monoclinic HfO2, Ba(Hf)-Nb(Hf) pair, charge 0, spin 1/2, about C1 symmetry, nucleus: Hf with 7 O at 2.00 to 2.77 Å, 2.77 Å from the atom with the most spin
functional: DD-PBE0 on HSE06 geometries
remark: this charge is never the stable one; the isotropic part lacks core polarization
isotropic ¹⁷⁷Hf hyperfine coupling a: -14.4 MHz
axial ¹⁷⁷Hf hyperfine coupling b (A∥ = a + 2b): 0.30 MHz

ZrHfO4 [Pc, #7], C(O)-Mg(Hf) pair, polar orthorhombic phase, Hf and Zr in alternate (001) planes, charge -1, spin 1/2, on the O site with 2 Hf and 1 Zr at a mean 2.11 Å, about C1 symmetry, nucleus: Hf with 6 O at 2.10 to 2.38 Å and 1 C at 2.21 Å, 2.21 Å from the atom with the most spin
functional: r2SCAN on HSE06 geometries
remark: the isotropic part lacks core polarization
isotropic ¹⁷⁷Hf hyperfine coupling a: 101 MHz
axial ¹⁷⁷Hf hyperfine coupling b (A∥ = a + 2b): 8.26 MHz

β-Si3N4 [P63/m, #176], Hf(Si)-Si(N) pair, charge 0, spin 1/2, on the N site with 3 Si at a mean 1.74 Å, about C1 symmetry, nucleus: Hf with 4 N at 2.02 to 2.83 Å, part of the defect, 2.68 Å from the atom with the most spin
functional: HSE06 hybrid DFT
remark: the isotropic part lacks core polarization
isotropic ¹⁷⁷Hf hyperfine coupling a: 2.62 MHz
axial ¹⁷⁷Hf hyperfine coupling b (A∥ = a + 2b): 12.6 MHz